Computed values

Within r2SCAN, EuHfO3Cl (space group No. 12) is found to have an E_above_hull of 30 meV/atom, a cohesive energy of 6.38 eV/atom, a density ρ of 6.81 g/cm3 and a formation energy with SOC of -3.328 eV/atom. Within r2SCAN, Sc3Rh3Ga8 (space group Immm) is found to have an Im ε_inter at ħω = 0.5 eV of 67, an Im ε_inter at ħω = 0.75 eV of 50, an Im ε_inter at ħω = 1 eV of 38, an Im ε_inter at ħω = 1.25 eV of 24, an Im ε_inter at ħω = 1.5 eV of 25 and an Im ε_inter at ħω = 2 eV of 21. Ag2IrO5 (space group No. 15) was studied in r2SCAN, where its N_4d(E_F) of Ag in states/(eV·Ag atom) equals 0.24, its N_5d(E_F) of Ir in states/(eV·Ir atom) equals 0.97 and its N_2p(E_F) of O in states/(eV·O atom) equals 0.32. Within r2SCAN, BaRuGaP (space group No. 129) is found to have a mean Bader charge on barium atoms of 1.23 e, a mean Bader charge on ruthenium atoms of -0.13 e, a mean Bader charge on gallium atoms of -0.43 e and a mean Bader charge on phosphorus atoms of -0.67 e. Mg4AgIn7 (space group No. 12) was studied in r2SCAN, where its V/N equals 23 Å³ per atom. Within r2SCAN + SOC, C14H12B2O4 (space group P21/c) is found to have a r2SCAN band gap with spin-orbit coupling of 2.64 eV. Within r2SCAN+U, Mn3Sb(PO4)4 (space group No. 8) is found to have a formation enthalpy of -2.2 eV/atom. Ag5InSn2 (space group No. 139) was studied in r2SCAN (remark: metallic, and in good metals electrons carry most of the heat), where its B/G ratio equals 5.82, its longitudinal acoustic velocity equals 3.23 km/s, its transverse speed of sound equals 1.21 km/s, its mean acoustic wave velocity equals 1.37 km/s, its Debye temp. equals 151 K and its κ_L,min equals 0.43 W/(m K).